Computed values

When the Ge_Ga-O_i complex in monoclinic gallium(III) oxide (charge 0, spin 1/2, on the Ga site with 4 O at a mean 1.84 Å, about C1 symmetry, nucleus: O with 3 Ga at 1.86 to 1.95 Å and 1 O at 2.00 Å, 2.0 Å from the atom with the most spin) is calculated with hybrid DFT (HSE06) (remark: this charge is never the stable one), the oxygen-17 hyperfine interaction tensor eigenvalue closest to zero is -28.2 MHz, the intermediate-magnitude principal value of the ¹⁷O hyperfine tensor is -28.5 MHz, the oxygen-17 hyperfine interaction tensor eigenvalue farthest from zero is -197 MHz and the core-polarisation term of the isotropic ¹⁷O HFCC is 48.1 MHz. When the reaction Ga(CH3)3(g) → Ga(CH3)2* + CH3* (dissociative adsorption; Ga(CH3)2 goes to the N atom and CH3 to the Ga atom) at two top atoms that face each other across a trough (bare Ga and bare N) on bare GaN(10-10) surface (periodic surface cell, 1.32 nm²) is calculated with HSE06-D3(BJ)//r2SCAN+rVV10 (remark: r2SCAN+rVV10 missed its lab check on barriers), the barrier height referenced to the adsorbed state is 0.02 eV, the transition state energy with respect to the isolated reactants is -1.77 eV and the barrier for the reverse reaction is 0.35 eV. We ran optB88-vdW//rev-vdW-DF2 on the reaction Hf(N(CH3)2)3(NH3)(Cp)* → Hf(N(CH3)2)3(Cp)* + NH3* on Hf/N-terminated HfN(100) (remark: the same calculation in rev-vdW-DF2 missed its lab check) and found that its forward barrier E_a,fwd, referenced to the adsorbed reactant is 0.18 eV. When a Zn atom (bonded to 5 O; 2.52 Å from the defect) at two interstitial H from a split H2 (charge 0; as one H on metal and a hydroxyl; the metals nearest to either H are Zn at 1.7 Å, In at 2.1 Å, Zn at 2.5 Å, Zn at 2.5 Å and In at 2.7 Å) in amorphous InGaZnO4 cooled from the melt at 270 K/ps is calculated with DFT (r2SCAN) (remark: not checked against measurements; a learned potential made the glass; with the core hole its sign may differ), the initial-state Zn 1s core-level binding energy shift relative to the Zn average in the defect-free film is -0.20 eV and the initial-state zinc 1s core-electron binding energy minus that of the same atom without the defect is 0.29 eV. When an ordered monolayer of the phosphonic acid C6H2F5O3P (R-PO(OH)2 → RPO3H* + ½ H2, R = pentafluorophenyl) on (110) face of bare tungsten (molecules packed at 2.83 per nm², 1 to a cell) is calculated with rev-vdW-DF2, the average number of bonds anchoring the adsorbate to the surface is 3 per molecule and the average length of the bonds between the molecule's oxygen and surface tungsten is 2.26 Å. When an F atom (in C4F6; bonded to C; F-C 1.39 Å; one of 3 alike) of reacted hexafluorobutadiene (inserted into a surface Ge-Si bond) on Si0.5Ge0.5(100) surface with OH bound to the Si atom and H to the Ge atom of each dimer, on alternating sides of the row (θ = 0.82 nm⁻²) is calculated with HSE06 ΔSCF on r2SCAN+rVV10 geometries (remark: its lab check passed, but had no case like this; one random arrangement of the alloy; other products may be lower), the F 1s core-level binding energy (CLBE, from the surface's pre-adsorption vacuum level, aligned to one measured peak) is 691.25 eV. When the reaction Ir(CH2CHCH2)(CO)3* + O* → Ir(CO)3* + CH2CH(CH2)O* on Ir(100) is calculated with r2SCAN+rVV10//rev-vdW-DF2 (remark: this method puts whole depositions too far uphill), the reaction energy with each species adsorbed separately is -0.31 eV. When the Ta_Hf-Y_Hf complex in HZO (Pc) (polar orthorhombic phase, Hf and Zr in alternate (001) planes, charge 0, atom: Ta with 7 O at 1.89 to 2.22 Å, part of the defect) is calculated with HSE06 ΔSCF on r2SCAN geometries (remark: such values missed their lab check, which had only other elements; the frozen core may make Ta's shifts 10 to 20% too large), the Ta 4f BE shift referenced to the tantalum-on-hafnium defect with charge +1 is -0.22 eV. We ran DFT (r2SCAN) on an Au_Mg center in orthorhombic MgZnO2 (Pmc21) (ordered phase of the alloy) (remark: this charge state isn't settled) and found that its shortest Au–O bond length, q = +1 is 2.09 Å and its Au displacement from the ideal lattice site, charge state +1 is 0.31 Å. We ran r2SCAN+rVV10//rev-vdW-DF2 on NH3* + I* → NH2* + HI* over the Mo/Si-terminated (110) face of tetragonal MoSi2 (remark: not checked against measurements) and found that its reaction energy with each species adsorbed separately is 1.33 eV. When the reaction ZrBr3* + F* + SiBr4(g) → ZrBr4* + SiFBr3(g) at a top Zr atom (originally bonded to 6 F) on amorphous ZrF4 (a-ZrF4) (1.39 nm^2 surface supercell) is calculated with HSE06-D3(BJ)//r2SCAN+rVV10 (remark: not checked against measurements; a state may be metastable; one site of one small amorphous model), the ΔE_rxn for the ligand-uptake step is 0.35 eV. We ran ωB97M-V/SMD//B3LYP-D4 on the aqueous cleavage of the Ge-O bond of Ge(OH)3-OGe(OH)3 (a cluster model of GeO2) by HF (4 further explicit waters, etchant at 1 mol/L, associative path) (remark: this method missed its lab check) and found that its activation free energy at 25 °C (largest rise from the reactants or any earlier minimum, on or off the pathway) is 35.7 kJ mol⁻¹, its lg(k/s⁻¹) per bond from Eyring theory at 25 °C and c(etchant) = 1 mol/L is 6.5 and its log k_2 (Eyring, per bond, k_2 in M⁻¹ s⁻¹, 25 °C, infinite dilution) is 6.8.